- Ag7CuF12 (R-3): DFT (r2SCAN) magnetization M 0.20 μB per atom
- Rh-Pd-Pt-Cu compound RhPdPtCu (P4mm): DFT (r2SCAN) magnetization M 0.47 μB per atom
- CuPtCl$_4$ (copper platinum chloride) (C2/c): r2SCAN+rVV10 magnetization M 0.00 μB per atom
- LiTlNpBr$_5$ (lithium thallium neptunium bromide) (C2/c): r2SCAN+U magnetization M 0.50 μB per atom
- Sc-Co-Ru-Ga compound Sc$_4$CoRu$_2$Ga (R$\bar{3}$m): DFT (r2SCAN) magnetization M 0.00 μB per atom
- Ni-Ru-Rh compound Ni$_2$Ru$_2$Rh$_7$ (P$\bar{1}$): DFT (r2SCAN) magnetization M 0.18 μB per atom
- Zr5Mn4Cu (P4/mmm): DFT (r2SCAN) magnetization M 0.00 μB per atom
- Rb$_2$LiNp$_2$Se$_6$ (rubidium lithium neptunium selenide) (C2/m): r2SCAN+rVV10 magnetization M 0.00 μB per atom